Calculated properties

formula & symmetry & system & functional & density of states N(E) averaged over approximately E$_F$ ± 0.2 eV [states/eV per atom] & uniaxial stress σ (positive in tension) [GPa] \\
\hline
orthorhombic NiGe & #62 & -1.5% uniaxial strain along [010] & DFT-PBEsol & 0.306 & -0.849 \\